According to r²SCAN, S trapped at a vacancy of Al in NbAl3 (I4/mmm) (most favorable of the nonequivalent Al sites, S surrounded by 4 Nb and 8 Al atoms) (remark: not checked against measurements) has a binding energy of interstitial S to the vacancy (positive if they attract, without zero-point energy) of 4.45 eV and a binding energy of interstitial S to the vacancy (positive if they attract, with zero-point energy) of 4.49 eV.